With LDA, we obtain for ordered Zr$_{0.5}$Ti$_{0.5}$Cl$_{4}$ in P2 a mean electron mass of 4.41 electron masses.